Calculated properties

## RuSi4P4 (P1), Pb substituting for P (site 2 of 4), 1 in 16
r2SCAN meta-GGA results
net spin magnetic moment per cell: 1 μB
largest on-site spin moment: 0.186 μB

## Nb2VMo (F-43m), neutral vanadium-on-Nb antisite (next to 4 Mo and 4 Nb), 32-atom cell
vdW-DF-C09 results
average DOS within approximately ±0.4 eV of the Fermi level: 1.234 states/eV per atom

## GeSiO4 (P2_1/c)
HSE06@PBE results
theoretical bandgap: 5.1 eV

## Y3Ir2Ga9 (C2/m), neutral Y-on-Ir antisite, 28-atom cell, from the pure elements
MACE-MPA-0 (machine-learned potential) results
E_f: 1.6 eV

## Ni2AgAl3 (P3m1), (11-20) facet, 8.3 Å film
HSE06 hybrid DFT results
WF: 4.2 eV

## argutite (germanium dioxide), O-site F, 25% F
r2SCAN meta-GGA results
lattice constant a: 4.718 Å
unit-cell edge length c: 2.936 Å
relative variation of the volume per atom: 16.01 %

## IrPtGe2 (P2_1/m), (001) facet, 12.4 Å film
r2SCAN+SOC results
remark: doubtful: it includes the strain energy of another functional's geometry
surface energy: 1.6 J m-2

## Li2PbGeS2Se2 (P2)
DFT (PBEsol) results
ΔHf: -0.8 eV/atom

## Ca3ZnO (R-3m)
r2SCAN+rVV10 results
average DOS within approximately ±0.4 eV of the Fermi level: 0.549 states/eV per atom

## NbW2Mo4 (Fmmm), (100) facet, 7.9 Å film
DFT (PBEsol) results
surface energy: 3.7 J m-2

## Y2RuIr3Si4 (C222), Si-site Al (site 2 of 3), 1 in 12
r2SCAN meta-GGA results
average DOS within approximately ±0.4 eV of the Fermi level: 0.475 states/eV per atom

## ZrSnPtSe5S (Cm)
MS1 results
theoretical bandgap: 0.9 eV

## Co4Pd (P-3m1)
MEAM (force field) results
Hill shear modulus: 92.32 GPa
Hill-averaged Young's modulus: 242.8 GPa
stiffness matrix element C11: 333.3 GPa
stiffness matrix element C12: 157.8 GPa
stiffness matrix element C13: 151.6 GPa
stiffness matrix element C33: 382.1 GPa

## InAl4BAs6 (P3m1), Ti substituting for In, 1 in 4
r2SCAN meta-GGA results
lattice constant a: 3.951 Å
unit-cell edge length c: 19.63 Å
average distance from the impurity site to the 4 nearest atoms: 2.466 Å
relative variation of the volume per atom: -0.933 %

## Sn2SbSe4 (Fdd2), (100) surface, 10.4 Å film
DFT (PBEsol) results
WF: 5.2 eV

## Cu2CdGeS3Se (Cm), (010) facet, 11.7 Å film
HSE06 hybrid DFT results
theoretical minimum direct band gap: 2.010 eV